DFT results

Compound  System  Theory  Remark  Stable defect charge state q from VBM to CBM of Si [e]
Si dangling bond (backed by two Si and one O) with added F near the interface of SiO2 on Si(001) (model 3)  depth in Si = 0.8 Å, relative to interface 2  HISS  one site in one model; shallow levels aren't counted; a lower structure may be missing  0.00